When N on O's site next to Nb on Hf's site in monoclinic HfO2 [P21/c] (charge +1, spin 1/2, on the O site with 3 Hf at a mean 2.08 Å, about C1 symmetry, nucleus: Hf with 6 O at 2.02 to 2.25 Å and 1 N at 2.23 Å, 2.23 Å from the atom with the most spin) is calculated with hybrid DFT (HSE06) (remark: hardly checked against measurements for such a metal; this charge is never the stable one; the isotropic part lacks core polarization), the A_iso(¹⁷⁷Hf) is -15.4 MHz and the dipolar ¹⁷⁷Hf hyperfine coupling constant T (A∥ = a_iso + 2T) is -0.57 MHz.